crystal, symmetry, method, result
Ga1 Pt1 Sc1, P6̄2m, DFT-PBEsol, elastic constant C33 139.9 GPa; elastic constant C44 63.74 GPa; Poisson's ratio (Hill average) 0.335
Sc4P3Te, P63/mmc, DFT-PBEsol, elastic constant C33 154.6 GPa; elastic constant C44 80.42 GPa; Poisson's ratio (Hill average) 0.231
Ni1 Ru5, R32, DFT-PBEsol, elastic constant C33 630.4 GPa; elastic constant C44 134.4 GPa; Poisson's ratio (Hill average) 0.283; longitudinal speed of sound in a polycrystal 6.737 km/s; transverse speed of sound in a polycrystal 3.706 km/s; elastic Debye temperature 524.6 K
Al2 C5 Si2 Zr2, R3̄m, DFT-HSE06, elastic constant C33 320.7 GPa; elastic constant C44 162.4 GPa; Poisson's ratio (Hill average) 0.209
Ag2 Cr2 Se6 Ti1, P3̄1m, DFT-PBEsol, elastic constant C33 90.42 GPa; elastic constant C44 13.31 GPa; largest spin moment on one atom 2.846 μB; Poisson's ratio (Hill average) 0.376; longitudinal speed of sound in a polycrystal 3.896 km/s; transverse speed of sound in a polycrystal 1.737 km/s
Zr2TaGe2, P4/mbm, DFT-PBEsol, elastic constant C33 229.6 GPa; elastic constant C44 120.3 GPa; highest zone-centre vibration of the computed cell 289.6 cm⁻¹; Poisson's ratio (Hill average) 0.239; longitudinal speed of sound in a polycrystal 5.583 km/s; transverse speed of sound in a polycrystal 3.269 km/s
IrGa4Al, I4/mcm, DFT-PBEsol, elastic constant C33 237.2 GPa; elastic constant C44 15.90 GPa; Poisson's ratio (Hill average) 0.363
Al6 Au1 Ge4 La2, R3̄m, DFT-PBEsol, elastic constant C33 139.2 GPa; elastic constant C44 45.91 GPa; Poisson's ratio (Hill average) 0.270; longitudinal speed of sound in a polycrystal 5.028 km/s; transverse speed of sound in a polycrystal 2.825 km/s; elastic Debye temperature 338.9 K
Ta3W4Mo2, P-3m1, DFT-PBEsol, elastic constant C33 423.5 GPa; elastic constant C44 125.4 GPa; Poisson's ratio (Hill average) 0.319; longitudinal speed of sound in a polycrystal 5.028 km/s; transverse speed of sound in a polycrystal 2.594 km/s; elastic Debye temperature 342.2 K
B1 Hf4 In2 N1, P3̄m1, DFT-PBEsol, elastic constant C33 242.6 GPa; elastic constant C44 86.19 GPa; Poisson's ratio (Hill average) 0.233; longitudinal speed of sound in a polycrystal 4.607 km/s; transverse speed of sound in a polycrystal 2.719 km/s; elastic Debye temperature 345.6 K
MgNi4P2, R-3m, DFT-PBEsol, elastic constant C33 120.3 GPa; elastic constant C44 29.21 GPa; Poisson's ratio (Hill average) 0.339; longitudinal speed of sound in a polycrystal 5.570 km/s; transverse speed of sound in a polycrystal 2.746 km/s; elastic Debye temperature 396.5 K
Rh1 Ru1 Si2 Sr1, I4̄m2, DFT-PBEsol, elastic constant C33 117.5 GPa; elastic constant C44 74.87 GPa; Poisson's ratio (Hill average) 0.209; longitudinal speed of sound in a polycrystal 5.519 km/s; transverse speed of sound in a polycrystal 3.349 km/s; elastic Debye temperature 423.6 K
Ti2Ir2SiGe, P-6m2, DFT-r2SCAN, elastic constant C33 349.7 GPa; elastic constant C44 69.43 GPa; Poisson's ratio (Hill average) 0.324; longitudinal speed of sound in a polycrystal 5.489 km/s; transverse speed of sound in a polycrystal 2.803 km/s; elastic Debye temperature 382.2 K
Co2 Pd1 Ti2, P4/mbm, DFT-PBEsol, elastic constant C33 268.5 GPa; elastic constant C44 71.55 GPa; Poisson's ratio (Hill average) 0.349; longitudinal speed of sound in a polycrystal 5.867 km/s; transverse speed of sound in a polycrystal 2.827 km/s; elastic Debye temperature 401.9 K
Ge5 Si1, P31m, GFN1-xTB (tight binding), elastic constant C33 133.5 GPa; elastic constant C44 27.53 GPa; Poisson's ratio (Hill average) 0.295; Vickers hardness (empirical estimate) 5.054 GPa
Al4 Pt2 Ru1, R3̄m, DFT-PBEsol, elastic constant C33 299.5 GPa; elastic constant C44 82.28 GPa; Poisson's ratio (Hill average) 0.284; longitudinal speed of sound in a polycrystal 5.596 km/s; transverse speed of sound in a polycrystal 3.075 km/s; elastic Debye temperature 413.8 K
N1 Nb1 Ru1, P4/nmm, DFT-r2SCAN, elastic constant C33 444.9 GPa; elastic constant C44 133.8 GPa; Poisson's ratio (Hill average) 0.277; longitudinal speed of sound in a polycrystal 7.256 km/s; transverse speed of sound in a polycrystal 4.027 km/s; elastic Debye temperature 583.6 K
Al3 Hf2 Ti1, P6₃/mmc, DFT-PBEsol, elastic constant C33 203.8 GPa; elastic constant C44 69.28 GPa; Poisson's ratio (Hill average) 0.249; longitudinal speed of sound in a polycrystal 5.338 km/s; transverse speed of sound in a polycrystal 3.085 km/s; elastic Debye temperature 391.7 K
La5As4S, I4/mmm, DFT-PBEsol, elastic constant C33 178.6 GPa; elastic constant C44 28.24 GPa; Poisson's ratio (Hill average) 0.259; longitudinal speed of sound in a polycrystal 4.632 km/s; transverse speed of sound in a polycrystal 2.643 km/s; elastic Debye temperature 288.9 K
Ca1 Nb2 O8 Zr1, I4̄m2, DFT-PBEsol, elastic constant C33 301.7 GPa; elastic constant C44 23.21 GPa; highest zone-centre vibration of the computed cell 907.2 cm⁻¹; Poisson's ratio (Hill average) 0.368; longitudinal speed of sound in a polycrystal 6.598 km/s; transverse speed of sound in a polycrystal 3.012 km/s
Hf6 N1 O1, R3̄, DFT-PBEsol, elastic constant C33 261.5 GPa; elastic constant C44 98.84 GPa; Poisson's ratio (Hill average) 0.271; longitudinal speed of sound in a polycrystal 4.492 km/s; transverse speed of sound in a polycrystal 2.516 km/s; elastic Debye temperature 325.2 K
La5 Pt1 Zn4, P4/mmm, DFT-PBEsol, elastic constant C33 76.57 GPa; elastic constant C44 21.36 GPa; Poisson's ratio (Hill average) 0.336; longitudinal speed of sound in a polycrystal 3.366 km/s; transverse speed of sound in a polycrystal 1.672 km/s; elastic Debye temperature 191.4 K
C3 Ga1 Ta4, P6₃/mmc, DFT-HSE06, elastic constant C33 394.1 GPa; elastic constant C44 189.8 GPa; Poisson's ratio (Hill average) 0.242
Au5 Ba4 Sr1, P4/mmm, DFT-PBEsol, elastic constant C33 59.35 GPa; elastic constant C44 17.12 GPa; Poisson's ratio (Hill average) 0.316; longitudinal speed of sound in a polycrystal 2.618 km/s; transverse speed of sound in a polycrystal 1.359 km/s; elastic Debye temperature 146.9 K
La3Au2Ag3, P-62m, DFT-PBEsol, elastic constant C33 99.80 GPa; elastic constant C44 27.84 GPa; Poisson's ratio (Hill average) 0.351; longitudinal speed of sound in a polycrystal 3.317 km/s; transverse speed of sound in a polycrystal 1.589 km/s; elastic Debye temperature 183.2 K
LaYSb, P4/nmm, DFT-HSE06, elastic constant C33 137.7 GPa; elastic constant C44 32.39 GPa; Poisson's ratio (Hill average) 0.238; longitudinal speed of sound in a polycrystal 4.249 km/s; transverse speed of sound in a polycrystal 2.492 km/s; elastic Debye temperature 261.4 K
Ag1 O2 Tl1, R3̄m, DFT-HSE06, elastic constant C33 263.5 GPa; elastic constant C44 8.11 GPa; Poisson's ratio (Hill average) 0.404
Cu2 Y1 Zr3, P4mm, DFT-PBEsol, elastic constant C33 138.3 GPa; elastic constant C44 55.52 GPa; Poisson's ratio (Hill average) 0.311; longitudinal speed of sound in a polycrystal 4.740 km/s; transverse speed of sound in a polycrystal 2.483 km/s; elastic Debye temperature 306.0 K
Sc2Pd4ZnIn, R-3m, DFT-PBEsol, elastic constant C33 224.3 GPa; elastic constant C44 30.35 GPa; Poisson's ratio (Hill average) 0.383; longitudinal speed of sound in a polycrystal 4.559 km/s; transverse speed of sound in a polycrystal 1.985 km/s; elastic Debye temperature 263.5 K
Pt4 V1, I4/m, DFT-PBEsol, elastic constant C33 390.6 GPa; elastic constant C44 144.5 GPa; Poisson's ratio (Hill average) 0.326; longitudinal speed of sound in a polycrystal 4.761 km/s; transverse speed of sound in a polycrystal 2.421 km/s; elastic Debye temperature 331.0 K
Al3 Cu2 Rh1 Zr3, P6̄2m, DFT-HSE06, elastic constant C33 176.9 GPa; elastic constant C44 99.30 GPa; Poisson's ratio (Hill average) 0.290
Ta5W4Mo, P4/mmm, DFT-PBEsol, elastic constant C33 389.0 GPa; elastic constant C44 74.58 GPa; Poisson's ratio (Hill average) 0.358; longitudinal speed of sound in a polycrystal 4.595 km/s; transverse speed of sound in a polycrystal 2.160 km/s; elastic Debye temperature 284.6 K